Calculated properties

We ran r2SCAN+rVV10 on wz-Al0.75Sc0.25N with a cation-site In concentration of 12.5% (stress-free, one quasi-random Al30Sc12In6N48 cell) and found that its longitudinal sound speed along c at open circuit is 8.45 km/s.
We ran DFT-LDA on wz-AlN with a cation-site Sb concentration of 4.17% (stress-free, one quasi-random Al46Sb2N48 cell) and found that its longitudinal sound speed along c at open circuit is 10.15 km/s.